Calculated properties

Formula & Space group & Case & Theory & Remark & Result \\
\hline
formation of cyclo[C(CH₃)CH₂CH₂CH₂CH]* and H* from cyclo[C(CH₃)CH₂CH₂CH₂CH₂]* on the Pt(111) facet & - & - & optB88-vdW//rev-vdW-DF2 & the same calculation in rev-vdW-DF2 missed its lab check & reaction barrier measured from the adsorbed reactant 0.62 eV \\
CO adsorbed on Al/Co-terminated CoAl(110) & - & A = 0.91 nm² & rev-vdW-DF2 & not checked against measurements; at best metastable in rev-vdW-DF2; a forced packing, past saturation; lies above a mixture of thinner and denser layers in rev-vdW-DF2 & average binding energy per adsorbate at 14.3 per nm², with negative meaning bound -1.15 eV \\
SiO₂ film on the Si(001) substrate in model 2 & - & Si atom (bonded to 1 H at 1.49 Å, 1 O at 1.64 Å and 2 Si at 2.32 to 2.47 Å; bonded to the added H; 1.5 Å into the Si from the interface) at interstitial H (charge 0; spin moment 1 μB; 1.9 Å into the Si from the interface) in a stack & r2SCAN ΔSCF on HSE06 geometries & atoms' shifts narrowly missed their lab check; one small model of the interface; the mean of any spin-split line; the frozen core made Si's shifts 12% too large in test molecules & ΔBE (Si 2p, same atom, with defect minus without) -0.18 eV \\
atomic iodine overlayer on the silicon-terminated (210) face of TiSi (unit cell with b < c < a) & - & A = 0.97 nm² & rev-vdW-DF2 & lies above a mixture of thinner and denser layers in rev-vdW-DF2 & surface work function at 2.1 adsorbates/nm² 4.79 eV; average net Bader charge on each adsorbate at 2.1 nm^-2 -0.46 e \\
clean monoclinic HfO₂(001) slab & - & surface O atom (bonded to H and 2 Hf; donating an H bond to Br; 0.1 Å above the adsorbate-free surface's top heavy atom) beside reacted HBr (split into Br (on Hf) and H (on O)), surface coverage 0.95 nm⁻² & r2SCAN on r2SCAN+rVV10 geometries & the surface is metastable, as it has a lower form; other products may be lower & atoms-in-molecules (AIM) charge on O in the ground state -1.32 e; Bader charge on O in the core-hole state, including the charge of the hole -0.81 e \\
180° (100) wall between ferroelectric domains of Pca21 orthorhombic Hf₀.₇₅Zr₀.₂₅O₂ & - & with the tetragonal pattern reversed and the polar layers in register, cations ordered with one Zr in each 12-atom cell & r2SCAN+rVV10 & not checked against measurements & calculated energy band gap (of a single domain, on the supercell's k-mesh) 4.70 eV; calculated energy band gap (with the walls, on the supercell's k-mesh) 4.52 eV; ΔE_v (relative to single domain) 0.17 eV; CBM shift with respect to the single domain -0.01 eV \\
wurtzite AlN with Zn on 8.33% of the cation sites and Zr on 8.33% of the cation sites & - & (0001) film at +2% biaxial strain, one quasi-random Al40Zn4Zr4N48 cell & r2SCAN+rVV10 & - & average Bader charge of Al 2.50 e; average Bader charge of Zn 1.09 e; average Bader charge of Zr 2.31 e; average Bader charge of N -2.36 e \\
Si₃Ge (space group P-4m2) with substitutional P occupying 6.25% of the Ge sublattice (7.5×10²⁰ atoms/cm³) & - & non-SOC calculation, ordered alloy host at its undoped r2SCAN lattice constants, periodic neutral impurity array & TASK on r2SCAN geometries & not checked against measurements & energy of the conduction valley at 0.33 of the way from Γ to Z relative to the band edge (undoped host) 0.254 eV; change on doping in the energy of the conduction valley at 0.33 of the way from Γ to Z relative to the band edge 0.018 eV \\
the transition state of the gas-phase reaction SiCl3(CH2CH2CH3) + Si(NH2)3 → SiCl2(CH2CH2CH3) + SiCl(NH2)3 & - & doublet path; second reactant: a molecular model of a K centre, which is a threefold Si with an unpaired electron; surface modeled: silicon nitride & ωB97X-D3(BJ) & - & length of the Si-Cl bond being cleaved 2.31 Å; breaking-bond Si-Cl MBO 0.68; incipient Si–Cl bond distance 2.56 Å; MBO(Si···Cl) for the bond being formed 0.41 \\
gas-phase dissociation TaEtCl4⁻ → TaEtCl3 + Cl⁻ & - & - & ωB97M-V//ωB97X-D3(BJ) & not checked against measurements & fragmentation energy at 0 K 2.47 eV \\
a-AlF₃ & - & ligand transfer F* + Si(CH3)4 → CH3* + SiF(CH3)3, which hands CH3 to a top Al atom (originally bonded to 5 F), cell area 1.39 nm² & RPBE//r2SCAN+rVV10 & not checked against measurements; one site of one small amorphous model & reactant adsorption energy before reaction (negative means binding) 0.00 eV; net reaction energy including product desorption, relative to the separated reactants 0.23 eV; ΔE from separated reactants to adsorbed products, prior to desorption 0.74 eV; E_des of the gaseous product -0.51 eV \\
surface-hydroxylated (0001) α-Al₂O₃ (areal density of bridging OH = 15.3 nm⁻²) & - & F atom (bonded to Sn; one of 2 alike) of intact adsorbed SnF4, surface coverage 0.73 nm⁻² & PBEsol ΔSCF on r2SCAN+rVV10 geometries & not checked against measurements; at best metastable, as a reacted form is lower; a bond of the surface opens & F 1s XPS chemical shift referenced to the F atom bonded to Sn in the free SnF₄ molecule -4.72 eV \\
amorphous In-Ga-Zn-O (In:Ga:Zn = 1:2:1) & - & Ga atom (bonded to 4 O; 2.69 Å from the defect) at interstitial H (charge +1; as a hydroxyl; nearest metals Ga at 2.4 Å, Ga at 2.4 Å, Zn at 2.4 Å, Ga at 2.7 Å and Zn at 2.9 Å) & r²SCAN & such values missed their lab check; a learned potential made the glass & ⁷¹Ga quadrupole coupling constant (C_Q) -7.0 MHz; quadrupole asymmetry parameter η 0.81 \\
Ru(0001), with a quarter layer of O in hcp hollows (2×2) & - & C atom (bonded to 2 H and 2 C; one of 2 alike) of intact adsorbed 3-hexyne, coverage 0.99 per nm² & r2SCAN on r2SCAN+rVV10 geometries & - & atoms-in-molecules (AIM) charge on C in the ground state 0.07 e; Bader charge on C in the core-hole state, including the charge of the hole -1.09 e; adsorbate Bader electron gain in the core-hole state (overstates charge transfer) 0.63 \\
the gas-phase ion-pair formation e⁻ + SnF2(OH)2 → SnF(OH)2⁺ + F⁻ + e⁻ & - & - & B2GP-PLYP-D3(BJ)//ωB97X-D3(BJ) & not checked against measurements & thermochemical onset at 0 K 10.01 eV \\
clean TiN(100) & - & tetrakis(dimethylamido)hafnium adsorbed on a full inhibitor layer of ethanol (bound by EtOH → C2H5O* + ½ H2; 6.7 per nm²), supercell area of 1.78 nm² & optB88-vdW//r2SCAN+rVV10 & not checked against measurements & non-dissociative adsorption energy (negative if bound) -0.76 eV \\
gas-phase ion-pair formation e⁻ + InMe(Me-amd) → In(Me-amd)⁺ + CH3⁻ + e⁻ & - & Me-amd: N,N'-dimethylacetamidinato & B2GP-PLYP-D3(BJ)//ωB97X-D3(BJ) & not checked against measurements & thermochemical onset at 0 K 7.91 eV \\
the reaction CHCC* → CH* + C2* on Si-terminated NbSi2(10-12) & - & - & harmonic transition-state theory on RPBE//rev-vdW-DF2 & - & log10 k_b (s⁻¹ per site, unit coverages) at 300 °C 4.2 \\
polar orthorhombic (Pca21) ZrO2 with Ce on 3.12% of the cation sites & - & stress-free, one quasi-random Zr31CeO64 cell & r2SCAN+rVV10 & - & density ρ 6.069 g/cm^3; effective infrared-active mode frequency 302 1/cm \\
α-cristobalite SiO2(101) with 4.9 single silanols per nm² & - & etch step (*O)3Si(SH) + H2O(g) → (*O)3Si(OH) + H2S(g) (H2O replacing SH), 1.63 nm² cell & RPBE//r2SCAN+rVV10 & not checked against measurements & E_ads of the reactant (negative if bound) -0.41 eV; energy of the separated products relative to the separated reactants -0.52 eV; reaction energy before product desorption (relative to isolated reactants) -0.61 eV; desorption energy of the gas-phase product 0.09 eV \\
bcc Ta(110) / L12 Al3Sc(111) junction & - & from bottom to top, interface supercell of 23:6 surface cells, strain no more than 1.9%, close-packed rows 9° off those of the crystal before & r2SCAN + Landauer transport & this method missed its lab check on sharp joins of pure metals; an idealized interface & specific resistance 1.44 fΩ m²; average electron reflection coefficient, incident from the bottom Ta 77.8 %; mean backscattering probability for electrons from the upper Al₃Sc 30.5 %; areal Landauer conductance 0.3775 ×10¹⁵ S/m² \\
otherwise hydrogen-terminated Ge(110) surface & - & reaction PH3(g) → PH2* + H* (dissociative adsorption) at two bonded surface atoms (bare Ge and bare Ge), surface supercell of 1.36 nm² & rev-vdW-DF2//r2SCAN+rVV10 & r2SCAN+rVV10 missed its lab check on barriers & activation barrier from the adsorbed state 0.88 eV; ΔE_TS with reactants at infinite separation as reference 0.20 eV; activation energy of the reverse reaction 1.43 eV \\
Nb on Mo's site in free-standing monolayer MoS2 (2H) under 4% biaxial tension & - & - & rev-vdW-DF2 & such values missed their lab check & ε(+/0) − E_v -0.26 eV; donor ionization energy (+/0) 1.16 eV; Fermi-level position of the +1/0 charge-state transition, with the vacuum level as zero -6.20 eV; acceptor ionization energy (0/−) 0.44 eV; E_c − ε(0/−) 0.47 eV; Fermi-level position of the 0/-1 charge-state transition, with the vacuum level as zero -5.50 eV \\
FE Hf₀.₅Zr₀.₅O₂(001) (Pca2_1) between Si-terminated CoSi₂(001) plates with no voltage across them & - & 16 cation planes thick, ordered alloy, fluorite-type CoSi2 strained to fit the film, abrupt single-domain model, polarization counted from cubic fluorite, planes counted from the interface that the polarization points away from & r2SCAN+rVV10 & not checked against measurements; the electrode is strained by up to 5.1% & Fermi-level density of states of cation layer 13 2.7e-05 per eV per cation; Fermi-level density of states of cation layer 14 0.00038 per eV per cation; Fermi-level density of states of cation layer 15 0.0048 per eV per cation; Fermi-level density of states of cation layer 16 0.14 per eV per cation \\
clean Mo(110) surface & - & tricarbonyl(trimethylenemethane)ruthenium adsorbed on a full inhibitor layer of butylphosphonic acid (bound by BuPO3H2 → PC4H10O3* + ½ H2; 5.9 per nm²), less one molecule per cell,, supercell area of 1.54 nm² & rev-vdW-DF2//r2SCAN+rVV10 & not checked against measurements; the reference layer relaxed to a lower form & non-dissociative adsorption energy (negative if bound) -0.34 eV \\
amorphous InGaZnO4 of low density (5.53 g/cm³) & - & O atom (of a hydroxyl; neighbours In at 2.10 Å (which has 5 O), In at 2.10 Å (6 O); H at 0.990 Å; 0.99 Å from the defect) at interstitial H (charge +1; as a hydroxyl; nearest metals Ga at 2.5 Å, In at 2.7 Å, In at 2.7 Å, In at 2.8 Å and Zn at 3.1 Å) & r²SCAN & such values missed their lab check; a learned potential made the glass; the sign means little, as η is near 1 & ¹⁷O NMR quadrupolar coupling parameter C_Q 6.15 MHz; quadrupole asymmetry parameter η 0.82 \\
diamond cubic elemental silicon & Fd3̄m, No. 227 & hydrogen interstitial migration, path: the lowest for long-range travel, charge +1 & r²SCAN & this method missed its lab check & activation energy for migration under hydrostatic strain, volume change -1.5% 0.432 eV; activation energy for migration under hydrostatic strain, volume change +1.5% 0.527 eV; E_m at -2% biaxial (001) in-plane strain, most favourable orientation 0.388 eV; E_m at +2% biaxial (001) in-plane strain, most favourable orientation 0.541 eV; E_m under [110] uniaxial stress at -1% strain (most favourable orientation) 0.469 eV; E_m under [110] uniaxial stress at +1% strain (most favourable orientation) 0.502 eV \\
decomposition of chemisorbed or physisorbed SiHCl to surface-bound SiH and Cl on Co/Si-terminated CoSi(100) & - & - & rev-vdW-DF2 & - & d_TS(Si-Cl), breaking bond 2.70 Å; absolute value of the transition-state imaginary frequency, frozen slab 27 1/cm; net Bader charge on the adsorbate in the activated complex -0.18 e; ZPE difference between transition state and initial state -0.02 eV \\
C & Fd-3m & recoiling C atom, bonded to 4 C, 184-atom cell at 0 K, kicked along [-1 -0.48 0.9], 16° from pointing at a bonded neighbour, on a line that passes 0.4 Å from the C atom 1.5 Å ahead, one trajectory after a recoil of 56.3 eV & HSE06 on r2SCAN geometries & not checked against measurements; run without spin, though a magnetic state lies lower & stored energy of the relaxed damage 17.38 eV \\
gaseous Ni(MeCp)H & - & name: hydrido(methylcyclopentadienyl)nickel & B2GP-PLYP-D3(BJ)//ωB97X-D3(BJ) & not checked against measurements; the double hybrid and the other functionals disagree & vertical first electron affinity 1.64 eV; EA_ad 1.83 eV \\
single Cu adatom at a B-type step on Cu(111) with In in every other edge site & - & - & transition-state theory on PBEsol with r2SCAN+rVV10's prefactor & the same calculation in r2SCAN+rVV10 missed its lab check on barriers; the adatom is metastable, as it's lower once it enters or rearranges the surface; the added element's arrangement is assumed; only a scale, as the barrier is under 3 kT & per-path rate constant for adatom hopping on the terrace at 25 °C 2.6e+11 s⁻¹; per-path rate constant for adatom hopping on the terrace at 100 °C 3.9e+11 s⁻¹; per-path rate constant for adatom hopping on the terrace at 250 °C 6.2e+11 s⁻¹; per-path rate constant for adatom hopping on the terrace at 400 °C 8.1e+11 s⁻¹ \\
gaseous FeCp(OH)⁺ & - & quartet, cation of: (cyclopentadienyl)(hydroxo)iron & ωB97X-D3(BJ) & a ground state's spin is unsure & stockholder (Hirshfeld) charge on Fe 0.54 e; Hirshfeld charge of the cyclopentadienyl ligand 0.57 e; OH group charge (Hirshfeld) -0.11 e; unpaired spin population on iron from Hirshfeld analysis 3.14; Hirshfeld α − β electron population of the cyclopentadienyl ligand -0.34; sum of Hirshfeld spin populations on O and H of the hydroxo ligand 0.20 \\